Simulation summary

Task: estimate the MACE-MPA-0 (machine-learned potential) result for TlTaO4 (Cmc21).
Answer: formation energy -2.07 eV/atom